crystal & case & method & remark & stable charge state q at E$_{F}$ = E$_{V}$ (amorphous La$_{2}$O$_{3}$) [e] & q(E$_{F}$ = E$_{CBM}$), a-La$_{2}$O$_{3}$ [e] \\
\hline
an O vacancy with added NH near the interface of amorphous La2O3 on amorphous SiO2 & 0.5 Å into the amorphous La2O3 from interface 1 & HISS & one site in one model; shallow levels aren't counted; the passivant doesn't stay bonded at the defect; includes a wider rearrangement of the stack; a more oxidized form may be more stable; its depth differs with its charge & 6 & -2 \\